Computed values

r2SCAN meta-GGA predicts that CmS2 (Fm-3m) has a mean density of states in a window of roughly ±0.2 eV centred on EF of 0.454 states/eV per atom, an avg. Fermi velocity vF of 4.351 10⁵ m/s, a spin polarization P close to the Fermi level of 84.29 % and a highest spin magnetic moment among all atomic sites of 6.338 μ_B.